Simulation summary

a hydrogen-like model (on r2SCAN's band mass) gives a substitutional P impurity at the Ge site in cubic Ba4Zn4Ge19 [No. 217] (remark: a hydrogen-like estimate) a P's donor level below the conduction-band bottom of 0.01 eV and a defect's deepest level, from the nearer band edge of 0.01 eV.

a hydrogen-like model (on r2SCAN's band mass) predicts that a substitutional P impurity at the Ge site in tetragonal Ba4Ga8Ge15 [No. 121] (remark: a hydrogen-like estimate) has a P's donor level below the conduction-band bottom of 0.01 eV and a defect's deepest level, from the nearer band edge of 0.01 eV.